Calculated properties

We ran harmonic transition-state theory on rev-vdW-DF2 on Mo(CH2CHCH2)(CO)2* dissociation into Mo(CH2CHCH2)(CO)* and CO* on Mo(321) (remark: this method missed its lab check on barriers; the saddle has no imaginary mode on a rigid slab) and found that its log10 of the forward rate constant in s⁻¹ at 200 °C is 7.4, its log10 of the forward rate constant in s⁻¹ at 300 °C is 8.3, its log10 of the forward rate constant in s⁻¹ at 400 °C is 8.9 and its 300 °C reverse rate constant per site at unit coverages, log10(k/s⁻¹) is 7.3.
When the step with initial state cyclo[CH(O)CHCHCHCH]* and final state CHCHCHCHCHO* on Ir (111) is calculated with harmonic transition-state theory on rev-vdW-DF2 (remark: this method missed its lab check on barriers), the log10 of the forward rate constant in s⁻¹ at 200 °C is 5.7, the log10 of the forward rate constant in s⁻¹ at 300 °C is 7.1, the log10 of the forward rate constant in s⁻¹ at 400 °C is 8.0 and the log10 of the reverse rate constant in s⁻¹ at 300 °C is 5.6.
When the reaction hfac* + HCOOH* → Hhfac* + HCOO* on Ru(0001) (Hhfac: hexafluoroacetylacetone (enol), hfac: hexafluoroacetylacetonate) is calculated with harmonic transition-state theory on r²SCAN+rVV10//rev-vdW-DF2 (remark: the same calculation in rev-vdW-DF2 missed its lab check on barriers; a lower minimum lies just before the saddle), the log10 of the forward rate constant in s⁻¹ at 200 °C, per site at unit coverages is 12.1, the log10 of the forward rate constant in s⁻¹ at 300 °C, per site at unit coverages is 12.1 and the log10 of the forward rate constant in s⁻¹ at 400 °C, per site at unit coverages is 12.1.
When the reaction SiO* → O* + Si* on Si-terminated hexagonal MoSi2(10-11) is calculated with harmonic transition-state theory on r²SCAN+rVV10//rev-vdW-DF2 (remark: the same calculation in rev-vdW-DF2 missed its lab check on barriers), the log10 of the forward rate constant in s⁻¹ at 200 °C is 6.9, the log10 of the forward rate constant in s⁻¹ at 300 °C is 7.9, the log10 of the forward rate constant in s⁻¹ at 400 °C is 8.6, the 300 °C reverse rate constant per site at unit coverages, log10(k/s⁻¹) is 4.6 and the log10 of the reactive sticking coefficient at 300 °C is 0.0.
We ran harmonic transition-state theory on rev-vdW-DF2 on the reaction Ni(Cp)* → Ni(cyclo[CCHCHCHCH])* + H* on Ni/Si-terminated NiSi(111) (remark: this method missed its lab check on barriers; a much lower path may exist) and found that its log10 of the forward rate constant in s⁻¹ at 200 °C is -2.7, its log10 of the forward rate constant in s⁻¹ at 300 °C is -0.2, its log10 of the forward rate constant in s⁻¹ at 400 °C is 1.7 and its 300 °C reverse rate constant per site at unit coverages, log10(k/s⁻¹) is -1.5.
We ran harmonic transition-state theory on optB88-vdW//rev-vdW-DF2 on the reaction AlH(Me-amd)* → Al(Me-amd)* + H* on Al/Ni-terminated NiAl(110) (Me-amd: N,N'-dimethylacetamidinate) (remark: the same calculation in rev-vdW-DF2 missed its lab check on barriers) and found that its log10 of the forward rate constant in s⁻¹ at 200 °C is 11.8, its log10 of the forward rate constant in s⁻¹ at 300 °C is 12.1, its log10 of the forward rate constant in s⁻¹ at 400 °C is 12.3 and its 300 °C reverse rate constant per site at unit coverages, log10(k/s⁻¹) is 11.5.
When the dissociation of adsorbed CH3CH(CH2)NC(CH3)O into adsorbed CH3CH(CH)NC(CH3)O and H on Co(0001) is calculated with harmonic transition-state theory on optB88-vdW//rev-vdW-DF2 (remark: the same calculation in rev-vdW-DF2 missed its lab check on barriers), the log10 of the forward rate constant in s⁻¹ at 200 °C is 8.8, the log10 of the forward rate constant in s⁻¹ at 300 °C is 9.6, the log10 of the forward rate constant in s⁻¹ at 400 °C is 10.2 and the 300 °C reverse rate constant per site at unit coverages, log10(k/s⁻¹) is 7.5.
When the reaction Ru(tmm)(CO)3* → Ru(CH2C(CH)CH2)(CO)3* + H* on Ru/Si-terminated CsCl-type RuSi(110) precovered with 2.4 tmm per nm² (1.7 nm² cell, tmm: trimethylenemethane) is calculated with harmonic transition-state theory on optB88-vdW//rev-vdW-DF2 (remark: the same calculation in rev-vdW-DF2 missed its lab check on clean surfaces' barriers; may be too fast, as any rise to the separated fragments isn't counted), the log10 of the forward rate constant in s⁻¹ at 200 °C is -0.5, the log10 of the forward rate constant in s⁻¹ at 300 °C is 1.7, the log10 of the forward rate constant in s⁻¹ at 400 °C is 3.3 and the log10 of the reactive sticking coefficient at 300 °C, neglecting site blocking by the layer is -8.9.
We ran harmonic transition-state theory on r²SCAN+rVV10//rev-vdW-DF2 on scission of Al(CH3)Br* into Al(CH3)* and Br* on γ-TiAl(110) terminated by Al (remark: the same calculation in rev-vdW-DF2 missed its lab check on barriers; the slab's lower magnetic state isn't used) and found that its log10 of the forward rate constant in s⁻¹ at 200 °C is 11.2, its log10 of the forward rate constant in s⁻¹ at 300 °C is 11.5, its log10 of the forward rate constant in s⁻¹ at 400 °C is 11.6 and its 300 °C reverse rate constant per site at unit coverages, log10(k/s⁻¹) is 11.6.
We ran harmonic transition-state theory on r²SCAN+rVV10//rev-vdW-DF2 on the reaction Co(CO)* → Co* + CO* on Co/Si-terminated CoSi(100) precovered with 13.7 Si per nm² (1.17 nm² cell) (remark: the same calculation in rev-vdW-DF2 missed its lab check on clean surfaces' barriers; the barrier may be too high, as the path starts above the reactants' lowest state; the saddle has no imaginary mode on a rigid slab; the slab's lower magnetic state isn't used) and found that its log10 of the forward rate constant in s⁻¹ at 200 °C is -6.2, its log10 of the forward rate constant in s⁻¹ at 300 °C is -3.0 and its log10 of the forward rate constant in s⁻¹ at 400 °C is -0.7.
We ran harmonic transition-state theory on RPBE//rev-vdW-DF2 on decomposition of adsorbed Co(C2H4)Cl to adsorbed CoCl and adsorbed C2H4 on Al/Co-terminated CoAl(110) and found that its log10 of the forward rate constant in s⁻¹ at 200 °C is 13.0, its log10 of the forward rate constant in s⁻¹ at 300 °C is 13.1 and its log10 of the forward rate constant in s⁻¹ at 400 °C is 13.1.
When ring ligand loss from adsorbed Ti(cyclo[CCHCHCHCHCH])(C6H6) to give Ti(C6H6)* and cyclo[CCHCHCHCHCH]* on the Al termination of Al3Ti(110) is calculated with harmonic transition-state theory on r²SCAN+rVV10//rev-vdW-DF2 (remark: the same calculation in rev-vdW-DF2 missed its lab check on barriers), the log10 of the forward rate constant in s⁻¹ at 200 °C is 11.7, the log10 of the forward rate constant in s⁻¹ at 300 °C is 11.9, the log10 of the forward rate constant in s⁻¹ at 400 °C is 12.0 and the 300 °C reverse rate constant per site at unit coverages, log10(k/s⁻¹) is 7.9.
We ran harmonic transition-state theory on r²SCAN+rVV10//rev-vdW-DF2 on the reaction Al(iPr-amd)(CH3)2* → Al(CH3)2* + iPr-amd* on Al-terminated θ-CuAl2(001) (iPr-amd: N,N'-diisopropylacetamidinate) (remark: the same calculation in rev-vdW-DF2 missed its lab check on barriers) and found that its log10 of the forward rate constant in s⁻¹ at 200 °C is 8.2, its log10 of the forward rate constant in s⁻¹ at 300 °C is 9.2, its log10 of the forward rate constant in s⁻¹ at 400 °C is 10.0, its 300 °C reverse rate constant per site at unit coverages, log10(k/s⁻¹) is 6.5 and its log10 of the reactive sticking coefficient at 300 °C is -3.1.
We ran harmonic transition-state theory on RPBE//rev-vdW-DF2 on the dissociation of adsorbed WOF2 into adsorbed WF2 and O on W(110) (remark: the barrier may be too low, as DFT didn't follow the whole path) and found that its log10 of the forward rate constant in s⁻¹ at 200 °C is 7.6, its log10 of the forward rate constant in s⁻¹ at 300 °C is 8.4, its log10 of the forward rate constant in s⁻¹ at 400 °C is 9.0, its 300 °C reverse rate constant per site at unit coverages, log10(k/s⁻¹) is 5.1 and its log10 of the reactive sticking coefficient at 300 °C is 0.0.
When H2(a) → 2 H(a) over Rh(111) predosed with O to 11.9 atoms/nm² (1.01 nm² cell) is calculated with harmonic transition-state theory on optB88-vdW//rev-vdW-DF2 (remark: the same calculation in rev-vdW-DF2 missed its lab check on clean surfaces' barriers), the log10 of the forward rate constant in s⁻¹ at 200 °C is 10.8, the log10 of the forward rate constant in s⁻¹ at 300 °C is 11.1, the log10 of the forward rate constant in s⁻¹ at 400 °C is 11.4, the 300 °C reverse rate constant per site at unit coverages, log10(k/s⁻¹) is 11.1 and the log10 of the reactive sticking coefficient at 300 °C, neglecting site blocking by the layer is -3.2.
We ran harmonic transition-state theory on optB88-vdW//rev-vdW-DF2 on the elementary step *SiN(CH3)2 + *H → *HN(CH3)2 + *Si on the Si-terminated (011) surface of IrSi (b < a < c setting) (remark: the same calculation in rev-vdW-DF2 missed its lab check on barriers) and found that its log10 of the forward rate constant in s⁻¹ at 200 °C, per site at unit coverages is 2.2, its log10 of the forward rate constant in s⁻¹ at 300 °C, per site at unit coverages is 4.1, its log10 of the forward rate constant in s⁻¹ at 400 °C, per site at unit coverages is 5.5 and its 300 °C reverse rate constant per site at unit coverages, log10(k/s⁻¹) is 4.1.
We ran harmonic transition-state theory on RPBE//rev-vdW-DF2 on the reaction C2H4* → 2 CH2* on Si-terminated MnP-type RhSi(011) (axes b < a < c) and found that its log10 of the forward rate constant in s⁻¹ at 200 °C is -6.9, its log10 of the forward rate constant in s⁻¹ at 300 °C is -3.4, its log10 of the forward rate constant in s⁻¹ at 400 °C is -0.9, its 300 °C reverse rate constant per site at unit coverages, log10(k/s⁻¹) is 2.6 and its log10 of the reactive sticking coefficient at 300 °C is -16.2.